{"formula": "Ag2Se", "sg": "Pnma", "case": "Se 3d core level, reference: 2H-NbSe2, in space group 194", "xc": "r2SCAN", "E_B referred to the valence-band maximum (VBM) [eV]": 53.56, "XPS chemical shift [eV]": 0.46, "core-level shift in the initial-state approximation [eV]": 0.43, "screening contribution to the core-level shift [eV]": 0.02}
{"formula": "CaSi2B2O8", "sg": "P-1", "xc": "r2SCAN", "root-mean-square displacement of boron atoms along a at 298 K [Å]": 0.057, "B rms displacement from equilibrium along b, ⟨u_b²⟩^(1/2), at 298 K [Å]": 0.062, "root mean square atomic displacement (B, ∥ c, 298 K) [Å]": 0.061, "root-mean-square displacement of oxygen atoms along a at 298 K [Å]": 0.060, "O rms displacement from equilibrium along b, ⟨u_b²⟩^(1/2), at 298 K [Å]": 0.061, "root mean square atomic displacement (O, ∥ c, 298 K) [Å]": 0.059}
{"formula": "Ca3Ti2O7", "sg": "Cmc21", "xc": "r2SCAN", "percentage change in lattice constant a for a volume change of 1%": 0.23, "percent change in lattice parameter b per 1% change in volume": 0.34, "Δc/c_0 in percent at a ΔV/V_0 of 1%": 0.43}
{"formula": "NiInCr4S8", "sg": "F-43m", "xc": "r2SCAN", "Ni-projected ⟨ω_ph⟩ [cm-1]": 151, "In-projected ⟨ω_ph⟩ [cm-1]": 136, "Cr-projected ⟨ω_ph⟩ [cm-1]": 229, "S-projected ⟨ω_ph⟩ [cm-1]": 278}
{"formula": "Li2TeO3 (lithium tellurite)", "sg": "C2/c", "xc": "r2SCAN and r2SCAN+rVV10", "electronic part of the relative permittivity (ε_el)": 3.16, "lattice contribution to the static dielectric constant": 2.75, "n": 1.78, "linear birefringence": 0.122, "below-bandgap Fresnel reflectance": 0.078, "electronic polarizability volume [Å³ per formula unit]": 7.88}
{"formula": "SrCu2F8", "sg": "C2/m", "xc": "r2SCAN and r2SCAN+rVV10", "static dielectric constant κ": 5.9}
{"formula": "RbSr4(BO3)3", "sg": "Ama2", "case": "holes", "xc": "r2SCAN with spin–orbit coupling", "remark": "The holes are so heavy that they may hop rather than move in bands, which the calculation assumes", "(S²σ/τ)_max at room temperature [×10¹⁰ W/(m K² s)]": 4.2, "(S²σ/τ)_max at T = 600 K [×10¹⁰ W/(m K² s)]": 3.5, "(S²σ/τ)_max at T = 900 K [×10¹⁰ W/(m K² s)]": 3.0}
{"formula": "SrPo", "sg": "Fm-3m", "case": "holes", "xc": "r2SCAN with spin–orbit coupling", "(S²σ/τ)_max at room temperature [×10¹⁰ W/(m K² s)]": 4.4, "(S²σ/τ)_max at T = 600 K [×10¹⁰ W/(m K² s)]": 12, "(S²σ/τ)_max at T = 900 K [×10¹⁰ W/(m K² s)]": 21}